1. amorphous indium gallium oxide with an atomic In:Ga ratio of 1:1, Ga atom (neighbours O at 1.83, 1.87, 1.87 and 2.29 Å; H at 1.73 Å; nearest metal Ga at 3.09 Å; 1.73 Å from the defect) at an O vacancy holding two H (charge +2; as one H on metal and a hydroxyl; the missing O was bonded to 3 Ga; nearest metals Ga at 1.9 Å, Ga at 2.0 Å, Ga at 2.4 Å, In at 3.3 Å and Ga at 3.3 Å): DFT-r2SCAN (remark: such values missed their lab check; a learned potential made the glass) ⁷¹Ga quadrupolar coupling constant C_Q 9.6 MHz, electric field gradient asymmetry parameter 0.54
2. the aqueous cleavage of the Si-O bond of Si(OH)2F-OSi(OH)3 (a cluster model of SiO2) by acid hydrolysis with H3O⁺, 6 further explicit waters, etchant at 1 mol/L, associative path: ωB97M-V/C-PCM//B3LYP-D4 (remark: this method missed its lab check; the change with temperature is unreliable; probably too high, as the hydronium must stay beside the bond) log10 of the Eyring rate constant per bond (s⁻¹) at 80 °C and 1 M etchant 0.2, log10 of the Eyring rate constant per bond (s⁻¹) at 160 °C and 1 M etchant 0.2
3. antipolar Pbca-Hf0.5Zr0.5O2 with 6.25% of the host cations replaced by lutetium and 1.56% of the oxygen sites left vacant to compensate, clamped to the polar phase's (001) plane at -2% biaxial strain, in its own lowest orientation, one quasi-random Hf15Zr15Lu2O63 cell: DFT (LDA) (remark: not checked against measurements) smallest pseudocubic lattice constant 4.907 angstrom, middle pseudocubic lattice parameter 5.097 angstrom, longest edge of the pseudocubic cell 5.210 angstrom
4. the reaction CH3OH* → CH3O* + H* on Mo(110) precovered with 12.5 CO per nm², 1.12 nm² cell: RPBE//rev-vdW-DF2 (remark: the reactant is unbound in this method, so this means little) transition-state energy relative to the adsorbed reactant 0.75 eV